r2SCAN meta-GGA predicts that rhombohedral K2Sn2O3 (R-3m) has a crystallographic density Dx of 4.05 g/cm³, a decomposition energy (negative if stable) of 5 meV atom⁻¹ and a cohesive energy of the solid of 3.98 eV/atom. When it is measured, the density is 3.98 g/cm³ (rhombohedral).

r²SCAN+rVV10 predicts that Hf1 Te2 (No. 227) has a crystallographic density Dx of 7.72 g/cm³, a decomposition energy (negative if stable) of 21 meV atom⁻¹, a cohesive energy of the solid of 4.86 eV/atom and a N(EF) of 0.05 per eV per atom.

r²SCAN+rVV10 predicts that Mn2 Sc2 Se5 (No. 12) has a crystallographic density Dx of 4.96 g/cm³, a decomposition energy (negative if stable) of 38 meV atom⁻¹ and a cohesive energy of the solid of 4.68 eV/atom.

r2SCAN meta-GGA gives Ge1 Mg1 P4 Sr3 (No. 52) a crystallographic density Dx of 3.35 g/cm³, a decomposition energy (negative if stable) of 92 meV atom⁻¹ and a cohesive energy of the solid of 3.71 eV/atom.

r²SCAN+U+rVV10 predicts that F8 Nb1 Ni1 (No. 1) has a crystallographic density Dx of 3.94 g/cm³ and a decomposition energy (negative if stable) of 14 meV atom⁻¹.

r²SCAN+rVV10 predicts that Co3 S4 (No. 12) has a crystallographic density Dx of 5.05 g/cm³ and a cohesive energy of the solid of 4.40 eV/atom. In experiments on Co3 S4 (phase not stated), the density is 4.86 g/cm³ (cubic).

r²SCAN+rVV10 predicts that Ag3 Co3 Sb4 (No. 220) has a crystallographic density Dx of 8.59 g/cm³, a decomposition energy (negative if stable) of 337 meV atom⁻¹, a cohesive energy of the solid of 3.31 eV/atom and a N(EF) of 0.73 per eV per atom.

r2SCAN meta-GGA predicts that Ba1 Ni3 Ta5 (No. 12) has a crystallographic density Dx of 10.38 g/cm³, a decomposition energy (negative if stable) of 26 meV atom⁻¹, a cohesive energy of the solid of 6.40 eV/atom and a N(EF) of 0.85 per eV per atom.